* Ge(111), with one H on each top Ge atom, etch step (*Ge)GeH2(OH) + H2O(g) → *GeH + GeH2(OH)2(g) (H2O breaking the last Ge-Ge back bond), 1.25 nm² cell: HSE06-D3(BJ)//r2SCAN+rVV10 (remark: its k-points omit Γ, so the gap may be too wide) lowest unoccupied level of the slab (after the step, with any gaseous product gone, relative to vacuum) -3.05 eV
* α-cristobalite SiO2(101) with a single-silanol density of 4.9 nm⁻², reaction O-SiH3* + glycol → O-SiH2(OCH2CH2OH)* + H2 (co-reactant's ligand exchange; following O-H* + SiH3(NiPr2) → O-SiH3* + HNiPr2; the grafted Si is bonded to one O of the surface), calculated in a cell of 1.63 square nanometers: HSE06-D3(BJ)//r2SCAN+rVV10 lowest unoccupied level of the slab (after the step, with any gaseous product gone, relative to vacuum) -0.79 eV